Simulation summary

compound & space group & case & method & remark & result \\
\hline
cubic AlSb & - & vacancy on Al's site, charge -3, defect conc. 1E20 cm-3, w/o free-carrier scattering & r2SCAN + T-matrix and Boltzmann transport & this method missed its lab check on dopants that give free carriers; the defect's scattering is probably a little low; the change in the bonds probably reaches beyond the atoms calculated; a lower structure may have been missed; this charge state may not be the stable one & phonon thermal conductivity at 200 K 24.3 W/mK; phonon thermal conductivity at 400 K 15.3 W/mK; phonon thermal conductivity at 600 K 11.5 W/mK \\
tungsten silicide WSi2 & I4/mmm & Pt diffusion by exchange with a vacancy, replacing silicon, with a silicon-site vacancy as its partner & PBEsol on r2SCAN geometries & not checked against measurements; activation energies built on it missed their lab check & in-plane migration barrier, (001) plane 0.59 eV; upper bound on the 3D migration barrier 2.60 eV; energy of the highest solute–vacancy exchange transition state above the lowest-energy solute–vacancy pair 0.33 eV \\
SiGe (space group F-43m) doped with 7.3×10²⁰ cm⁻³ Sb occupying 3.12% of the Ge sublattice & - & ordered alloy phase, periodic dopants in the neutral charge state, undoped r2SCAN lattice vectors, spin-orbit effects omitted & TASK on r2SCAN geometries & not checked against measurements & EF − EC (undoped host with the same number of electrons in jellium) 0.239 eV \\
amorphous phase of InGaZnO4 (270 K/ps quench) & - & Ga atom (neighbours O at 1.80, 1.81 and 1.90 Å; nearest metal Ga at 2.83 Å; 1.53 Å from the defect) with the most spin in its sphere at an O vacancy (charge +1; the missing O was bonded to 1 In and 2 Ga; nearest metals Ga at 1.5 Å, Ga at 1.7 Å, In at 2.4 Å, In at 3.4 Å and In at 3.7 Å) & HSE06 on r2SCAN geometries & not checked against measurements; a learned potential made the glass; this method's Ga and In couplings were 30 to 70% too small in two measured radicals; the isotropic part lacks core polarization; this form is never the stable one in HSE06 & isotropic hyperfine parameter for ⁶⁹Ga 1282 MHz; smallest-magnitude ⁶⁹Ga A-tensor principal value 1220 MHz; gallium-69 principal hyperfine parameter A of intermediate magnitude 1225 MHz; ⁶⁹Ga hyperfine principal value (largest in magnitude) 1402 MHz \\